[rev-vdW-DF2] SiH3SiHSiH3 adsorbate on (021)-oriented C49 TiSi2 terminated by its Si plane (lattice constants a < c < b): shortest bond from adsorbate Si to surface Ti = 2.84 Å, shortest bond from adsorbate H to surface Ti = 1.87 Å, shortest bond from adsorbate Si to surface Si = 2.31 Å, longest Si-H bond length within the adsorbate = 1.62 Å, longest Si-Si bond length within the adsorbate = 2.37 Å
[rev-vdW-DF2] SiHCl* on Si/Ti-terminated Ti5Si3(0001) (remark: the program warned about an electronic state): shortest bond from adsorbate Si to surface Ti = 2.43 Å, shortest bond from adsorbate H to surface Ti = 2.02 Å, shortest bond from adsorbate Cl to surface Ti = 2.49 Å, Si-H bond length within the adsorbate = 1.58 Å, Si-Cl bond length within the adsorbate = 2.26 Å
[rev-vdW-DF2] Si3H8 adsorbed on the Si-terminated TiSi(210) surface (b < c < a) (remark: an adsorbate has partly split): shortest bond from adsorbate Si to surface Ti = 2.64 Å, shortest bond from adsorbate Si to surface Si = 2.84 Å, shortest bond from adsorbate H to surface Ti = 1.87 Å, longest Si-H bond length within the adsorbate = 1.61 Å, longest Si-Si bond length within the adsorbate = 2.69 Å
[RPBE] SiH3/TiN(100), clean surface, coverage 0.86 per nm², intact: shortest bond from adsorbate Si to surface Ti = 2.69 Å